First-principles data

## 4H-SiC [P63mc], vanadium (V, which isn't a vacancy) on Si's site next to interstitial H, 4H polytype, charge +1, spin 1/2, on the quasi-cubic site of Si, about C1 symmetry, nucleus: Si with 4 C at 1.85 to 1.95 Å and 1 V at 2.58 Å, 2.58 Å from the atom with the most spin
PBEsol on HSE06 geometries results
remark: the isotropic part lacks core polarization
isotropic ²⁹Si hyperfine coupling a: -16.0 MHz
axial ²⁹Si hyperfine coupling b (A∥ = a + 2b): -0.38 MHz

## diamond cubic Si [No. 227], selenium–hydrogen complex (Se_Si–H_i), charge 0, spin 1/2, about C3v symmetry, nucleus: Si with 4 Si at 2.35 to 2.36 Å, 3.76 Å from the atom with the most spin, mean of 6 alike
DD-PBE0 on HSE06 geometries results
remark: the cell is far too small for this state; the isotropic part lacks core polarization
isotropic ²⁹Si hyperfine coupling a: -20.0 MHz
axial ²⁹Si hyperfine coupling b (A∥ = a + 2b): -0.88 MHz